Calculated properties

According to MS0, N substituting for O in AcOH [F-43m] (1 in 8) has a total magnetization of the cell of 0.999 μ_B and a maximum local spin moment of 0.540 μ_B.
At the PBEsol level, N substituting for O (6-fold site) in Ca6PtO8 [Fm-3m] (1 in 32) shows a total magnetization of the cell of 0.999 μ_B and a maximum local spin moment of 0.320 μ_B.